Calculated properties

Task: estimate the r²SCAN result for OsTa2C3 [P-62m, hexagonal].
Answer: shear modulus 162 GPa and Young's modulus 412 GPa

Q: What does r²SCAN, with independent particles give for Pb2Tm2Ca4CO [P4/mmm, tetragonal] (gap: HSE06, wavelength: 365, period: 100, width: 30, height: 150)?
A: The film's refractive index n at 365 nm is 3.02 and the film's extinction coefficient k at 365 nm is 2.26.

Q: What does an index that was given by hand give for HfGeS3 [Pnma, orthorhombic] (gap: HSE06, wavelength: 193, period: 100, width: 30, height: 150) (remark: with an index that was given by hand)?
A: The wire-grid extinction ratio at 193 nm is 45.0 dB, the wire-grid transmittance at 193 nm is 28 %, the film's refractive index n at 193 nm is 2.15 and the film's extinction coefficient k at 193 nm is 1.16.

Task: estimate the r²SCAN+U result for VMg2O4 [I41/amd, tetragonal] (remark: the magnetic order is undecided).
Answer: net magnetic moment 0.1 μB/atom